Q: What does DFT-PBEsol give for Ag3Zn2 (R-3m)?
A: The calculated band gap is 0.00 eV.

Task: estimate the DFT-PBEsol result for YScInN₃ (I4mm) (under biaxial strain of -1% in the (100) plane).
Answer: lowest optical phonon at the zone centre (negative if imaginary) 95.69 cm⁻¹

Q: What does DFT-PBE give for TiSi2TaC4 (P3m1)?
A: The formation energy is -0.01 eV per atom.

Q: What does B3PW91 give for PbSiP2 (P3m1)?
A: The calculated band gap is 1.07 eV.

Q: What does DFT-PBE give for a two-dimensional crystal of WSSe?
A: The lattice constant a is 3.254 Å, the lattice constant b is 16.88 Å, the mean distance to the nearest neighbour is 2.460 Å and the height between the outermost atoms is 3.439 Å.

Task: estimate the PBE+D3(BJ) result for CoS (cobalt(II) sulfide) (P4/nmm).
Answer: Drude plasma energy (along c) 1.653 eV, resistivity times mean free path, ρλ (mean over directions) 11.01 10⁻¹⁶ Ω m², resistivity times mean free path, ρλ (in the basal plane) 7.802 10⁻¹⁶ Ω m² and resistivity times mean free path, ρλ (along c) 62.32 10⁻¹⁶ Ω m²

Task: estimate the DFT-PBE result for InGaNSb (R3m) (under biaxial strain of +1.6% in the (101̄0) plane).
Answer: density of states within about 0.2 eV of the Fermi level 0.256 states/eV per atom and mean in-plane stress, positive in tension 1.306 GPa

Q: What does DFT-PBE give for CdMgZn2Te4 (Pmm2) (+4.5% uniaxial strain along [010])?
A: The longest distance from Cd to its first shell of neighbours is 2.871 Å and the mean transverse strain is -1.323 %.

Task: estimate the PET-OMat-S (machine-learned potential) result for Fe4SeTe3 (P-6m2) (remark: without LO-TO splitting).
Answer: highest zone-center phonon 183 cm⁻¹

Q: What does PET-MAD-S 1.6+D3(BJ) (machine-learned potential) give for Cd₂STe (R3m) (+1% axial strain in the [11̄00] direction)?
A: The volume is 29.5 Å³ per atom.

Q: What does DFT (LDA) give for Nb₂AsP (Imm2)?
A: The lattice constant a is 3.335 Å, the lattice constant b is 3.377 Å, the lattice constant c is 11.38 Å, the density is 7.560 g/cm³, the mean distance to the nearest neighbour is 2.526 Å and the shortest distance from P to its first shell of neighbours is 2.501 Å.

Task: estimate the DFT-PBEsol result for TaSbO (P21/c).
Answer: density 10.12 g/cm³, mean distance to the nearest neighbour 2.290 Å, lattice constant a 6.402 Å, lattice constant b 5.792 Å, lattice constant c 5.740 Å and β of the conventional cell 100.6 °